Simulation summary

SnAsSe₃ [P6₃mc] was studied in HSE06+D3(BJ) (remark: doubtful: it includes the strain energy of another functional's geometry), where its formation energy from the elements equals -0.21 eV atom⁻¹.
Within HSE, MoNb [Fd3̄m] (remark: doubtful: it includes the strain energy of another functional's geometry) is found to have a formation energy from the elements of -0.08 eV atom⁻¹.
ordered Ba₂Si₀.₅Ge₀.₅Te₄ [Pm] was studied in GAM, where its formation energy from the elements equals -0.88 eV atom⁻¹.
ordered Mg₀.₂Cd₀.₄Zn₀.₄S [Imm2] was studied in PET-OMAD-S (machine-learned potential), where its formation energy from the elements equals -0.86 eV atom⁻¹.
In5Ga3Te2Se4S2 [Pm] was studied in PET-MAD-S 1.6+D3(BJ) (machine-learned potential), where its formation energy from the elements equals -0.62 eV atom⁻¹.
Within r²SCAN, InAu₄Sr₂Si₃ [P4̄m2] is found to have a formation energy from the elements of -0.53 eV atom⁻¹.
Pd₂BaGe [P6₃/mmc] was studied in BLYP (remark: doubtful: it includes the strain energy of another functional's geometry), where its formation energy from the elements equals -0.64 eV atom⁻¹.
Within LDA, CsNaMgO2 [C2/c] (remark: doubtful: it includes the strain energy of another functional's geometry) is found to have a formation energy from the elements of -2.04 eV atom⁻¹.
ZnAu₄LaMg₂ [R3̄m] was studied in PET-OMAD-S (machine-learned potential), where its formation energy from the elements equals -0.55 eV atom⁻¹.
Hg₃STe₂ [Imm2] was studied in optPBE-vdW, where its formation energy from the elements equals -0.08 eV atom⁻¹.
Within MACE-MPA-0 (machine-learned potential), ZnPt₂Rh [R3̄m] is found to have a formation energy from the elements of -0.23 eV atom⁻¹.
Within LDA, InCuPtHf [F4̄3m] (remark: doubtful: it includes the strain energy of another functional's geometry) is found to have a formation energy from the elements of -0.58 eV atom⁻¹.
Within BEEF-vdW, Al₂Mo₂VNb₃ [C2] is found to have a formation energy from the elements of -0.20 eV atom⁻¹.
In experiments on ZnN6 (phase not stated), the formation enthalpy is 52 kcal/mol, or 0.322 eV/atom (298.15 K). ZnN₆ [C2] was studied in PET-OMat-S (machine-learned potential), where its formation energy from the elements equals 0.29 eV atom⁻¹.
ordered In₀.₅Ga₀.₅P₀.₂₅Sb₀.₇₅ [P3m1] was studied in PET-OMat-S (machine-learned potential), where its formation energy from the elements equals -0.13 eV atom⁻¹.
ordered Ga₀.₅Al₀.₅P₀.₂₅As₀.₇₅ [Pmm2] was studied in GGA-PBEsol, where its formation energy from the elements equals -0.39 eV atom⁻¹.